First-principles data

| Crystal | Symmetry | Theory | Result |
|---|---|---|---|
| TiV2CN2 | P-6m2 | DFT-HSE06 | magnetic moment 0.4 μB per atom |
| ZnSiN2 | R3m | PBEsol on HSE06 bands + SOC | isotropic average of the electron mobility at T = 300 K 781.9 cm2/V·s; electron mobility (⊥ c, 300 K) 923.8 cm2/V·s; electron mobility parallel to c at 300 K 498.3 cm2/V·s; average electron mobility in the strained plane at 300 K 711.0 cm2/V·s; μ<sub>e</sub> at 300 K (⊥ strained plane) 923.8 cm2/V·s; 300 K hole mobility μ<sub>p</sub>, avg. over crystal directions 50.86 cm2/V·s |